Within r2SCAN, Cu2HgSiS4 in I-42m is found to have a bulk modulus B0 of 81 GPa.
Within PET-OMat-S (machine-learned potential), Sr₄MgIn₃ intermetallic in R3̄m, #166 is found to have a bulk modulus B0 of 25 GPa.
cubic antiperovskite Ca₃GeO in Pm3̄m, #221 was studied in PBEsol, where its bulk modulus B0 equals 63 GPa.
Sc₂SeTe in P6₃/mmc, #194 was studied in PET-OMat-S (machine-learned potential), where its bulk modulus B0 equals 71 GPa.
rubidium copper gold oxide (Rb₄Cu₃AuO₈) in Cm, #8 was studied in MACE-MPA-0 (machine-learned potential), where its bulk modulus B0 equals 35 GPa.
Cd₄SeTe₄Zn in Cm, #8 was studied in Stillinger-Weber (force field), where its bulk modulus B0 equals 47 GPa.
O₄SiZn₂ in I4̄2m, #121 was studied in BEEF-vdW, where its bulk modulus B0 equals 100 GPa.
Ta4Pt4AlIn3 in P-43m was studied in r2SCAN, where its bulk modulus B0 equals 179 GPa.